First-principles data

* bare ruthenium(0001), inhibitor layer of isopropanol (bound by iPrOH → C3H7O* + ½ H2), cell footprint 1.57 nm²: optB88-vdW//r2SCAN+rVV10 (remark: r2SCAN+rVV10 missed its lab check on layers' densities and losses) reaction energy per added molecule from 0 to 0.6 per nm² -1.18 eV, reaction energy per added molecule from 0.6 to 1.3 per nm² -1.16 eV, reaction energy per added molecule from 1.3 to 1.9 per nm² -1.10 eV, reaction energy per added molecule from 1.9 to 2.5 per nm² -1.14 eV, reaction energy per added molecule from 2.5 to 3.2 per nm² -0.98 eV, reaction energy per added molecule from 3.2 to 3.8 per nm² -0.81 eV
* diamond cubic Si [Fd-3m], Se on Si's site, net spin 0 μB at charge +2 and 1 μB at charge +1: HISS (remark: this method missed its lab check) double donor level (+2/+1) above E_v 0.80 eV, double donor level (+2/+1) below E_c 0.62 eV; vs measured: Si (Fd-3m): defect level below the conduction band 0.5933 eV (for Se, double donor, +/2+, isolated, ground state 1s(A1)), defect level below the conduction band 0.3 eV (for Se, double donor, D0 to D+, DLTS)
* Mn-for-Mo substitution in a freestanding 2H-phase MoSe2 monolayer: r2SCAN+rVV10+SOC (remark: such values missed their lab check) donor level (+1/0) above E_v 0.29 eV, donor level (+1/0) below E_c 1.17 eV, absolute (+1/0) transition level (vacuum level = 0) -5.19 eV, acceptor level (0/−1) above E_v 1.10 eV, acceptor level (0/−1) below E_c 0.37 eV, absolute (0/-1) transition level (vacuum level = 0) -4.38 eV
* amorphous phase of In-Ga-Zn-O with 10:1:1 cation stoichiometry, O atom (bonded to 4 In; 3.13 Å from the defect) at an O vacancy holding one H (charge -1; as H on metal; the missing O was bonded to 4 In; nearest metals In at 2.2 Å, In at 2.2 Å, In at 2.2 Å, In at 2.3 Å and In at 3.6 Å): HSE06 on r2SCAN geometries (remark: such values missed their lab check; a learned potential made the glass; it may ionize in a larger cell; metals trap two of the electrons, and in HSE06 such forms are almost never as stable as charge +1; the sign means little, as η is near 1) oxygen-17 quadrupolar coupling C_Q 1.72 MHz
* w-Al0.67Sc0.33N:Gd with Gd at 4.17% of cation sites, fully relaxed, one Al30Sc16Gd2N48 SQS, uniform switching through the layered hexagonal (P6_3/mmc) structure: r2SCAN+rVV10 (remark: this method missed its lab check; real films switch at far lower fields) homogeneous-switching coercive field from the path's steepest slope, forward 13.0 MV/cm, theoretical intrinsic coercivity from the steepest slope of the polarization-reversal path, backward 13.8 MV/cm
* CH3CO(a) → CH3C(a) + O(a) on the Co(0001) facet: optB88-vdW//rev-vdW-DF2 (remark: not checked against measurements) reaction energy with each species adsorbed separately -0.76 eV
* amorphous HfO2 with 6.7 F per nm², etch step *HfF5 + *O + HF(g) + H2O(g) → *HfF5-F + *O-H + H2O(g) (HF splitting its H-F bond over HfF5 and O, with H2O as the proton's relay), at a site where one Hf atom starts bonded to F at 1.89, F at 2.06, F at 2.09, F at 2.15, F at 2.16, O at 1.96 Å, 1.19 nm² cell: ωB97M-V//r2SCAN+rVV10 (remark: not checked against measurements; one patch of a glass that a learned potential made; one site of one small amorphous model; the surface is metastable, as it has a lower form) E_ads of both molecules together before reaction (negative if bound) -1.90 eV, overall reaction energy, separated reactants to separated products -0.58 eV, energy of the separated products relative to the separated reactants, at the most favourable site found -0.88 eV, E(adsorbed products) − E(separated reactants) -1.48 eV
* amorphous phase of In-Ga-Zn-O with 2:1:2 cation stoichiometry, In atom (bonded to 5 O; to 6 O without the defect; 2.44 Å from the defect) at an O vacancy (charge +2; the missing O was bonded to 2 In and 2 Zn; nearest metals In at 2.4 Å, Zn at 2.7 Å, In at 2.8 Å, Zn at 3.2 Å and In at 3.6 Å): HSE06 on r2SCAN geometries (remark: such values missed their lab check, which had only other elements; a learned potential made the glass; includes a lasting rearrangement of the glass) ¹¹⁵In quadrupolar coupling constant C_Q -233 MHz
* amorphous InGaZnO4, O atom (bonded to 2 In, 1 Ga and 1 Zn; 3.44 Å from the defect) at interstitial H (charge +1; as a hydroxyl; nearest metals Ga at 2.3 Å, Zn at 2.6 Å, In at 2.8 Å, In at 2.9 Å and In at 3.0 Å): HSE06 on r2SCAN geometries (remark: such values missed their lab check; a learned potential made the glass; includes a lasting rearrangement of the glass; the sign means little, as η is near 1) oxygen-17 quadrupolar coupling C_Q 3.29 MHz
* gas-phase reaction Ca(nacnac)2 → Ca(nacnac) + nacnac, nacnac: N,N'-dimethyl-2,4-pentanediiminato: a collision-limit estimate on ωB97M-V//PBE0-D3(BJ) (remark: not checked against measurements) upper-limit estimate of log10(k_∞ / s⁻¹) at T = 200 °C -26.7, upper-limit estimate of log10(k_∞ / s⁻¹) at T = 300 °C -18.4, upper-limit estimate of log10(k_∞ / s⁻¹) at T = 400 °C -12.6
* initial complex formed between MoCl4 and NH3 in the gas phase before the oxidative-addition step that yields MoH(NH2)Cl4, spin multiplicity 3: ωB97X-D3(BJ) entropy minus the summed entropies of the isolated reactants, all at 1 bar and 298 K -141.4 J/(mol K), net charge of the first reactant fragment from Hirshfeld population analysis -0.24 e, summed atomic spin populations Σρ_spin of the reactant 1 fragment 1.97
* OH⁻ attack on a Si(OH)3-NHSi(CH3)3 cluster representing SiCN with Si–N bond rupture in aqueous medium, with 3 extra explicit water molecules and 1 M etchant, via an associative route: ωB97M-V/SMD//B3LYP-D4 (remark: this method missed its lab check) ΔG of the product complex vs. separated reactants (25 °C) -39.3 kJ mol⁻¹